Sn4AtI7 (Cm), on the lattice of Pb4AtI7 by rVV10 → computed lowest direct band-gap energy E$_{dir}$ 1.517 eV
RbKCu4Cl4I2 (Pm) by PET-MAD-S 1.6 (machine-learned potential) → polycrystalline shear modulus in the Voigt-Reuss-Hill approximation 5.77 GPa, Hill Young's modulus E$_{H}$ 15.43 GPa, ν$_{H}$ 0.336, isotropic aggregate V$_{P}$ 2.407 km s⁻¹, transverse sound velocity v$_{t}$ of the polycrystalline aggregate 1.196 km s⁻¹, Debye temperature from elastic constants 133.9 K
Pd$_{7}$Sn$_{3}$ (C2/m), +2% (001) biaxial strain by r2SCAN → maximum first-shell bond length around tin 3.522 Å, out-of-plane strain ε$_{⊥}$ for the (001) orientation -2.243 %
SnGeSSe (P21/m), -2% biaxial strain in the (001) plane by B3LYP → computed lowest direct band-gap energy E$_{dir}$ 1.795 eV
SnS2 (R-3m), at 3 GPa by r2SCAN+D3(BJ) → m$_{e}$* 0.40 m_0
TaNbPdTe6 (Cm) by r2SCAN (remark: doubtful: it includes the strain energy of another functional's geometry) → E$_{form}$ -0.43 eV/atom
Rb2TeSeS4 (P1, triclinic) by mTASK (remark: doubtful) → m$_{h}$* (harmonic average over directions) 1.407 m_0
K3TaSe3Te (Cmc21) by r2SCAN → cell volume per atom 34.6 Å3/atom
Pt6GaGe (I-42m), +0.8% biaxial strain in the (001) plane by PBEsol → computed E$_{gap}$ 0.00 eV
Mg$_{2}$ScN (R$\bar{3}$m) by BEEF-vdW → polycrystalline shear modulus in the Voigt-Reuss-Hill approximation 27.45 GPa, Hill Young's modulus E$_{H}$ 71.61 GPa, elastic modulus C$_{11}$ 149.3 GPa, elastic modulus C$_{12}$ 39.95 GPa, elastic modulus C$_{13}$ 23.54 GPa, elastic modulus C$_{33}$ 94.55 GPa
KHgN3O6 (R3, no. 146) by PBEsol → m$_{h}$* (harmonic average over directions) 1.408 m_0
Hf$_{5}$ZrZn$_{2}$O$_{2}$ (Amm2) by PBEsol → cell volume per atom 16.0 Å3/atom
Pb2CrWO6 (Fm-3m) by rMS-RPBEl → total magnetic moment per atom 0.20 μB per atom
NiC$_{2}$N$_{2}$SeS (Cm), FM configuration by revM06 (remark: doubtful) → computed E$_{gap}$ 4.91 eV
Ba$_{2}$LuO$_{3}$F (P4/nmm) by r2SCAN → cell volume per atom 18.0 Å3/atom
Mo$_{3}$WTe$_{8}$ (Imm2), under uniaxial strain of -2.4% in the [100] direction by rev-vdW-DF2 (remark: doubtful: two programs disagree under rev-vdW-DF2) → energy relative to the unstrained structure 5.972 meV atom⁻¹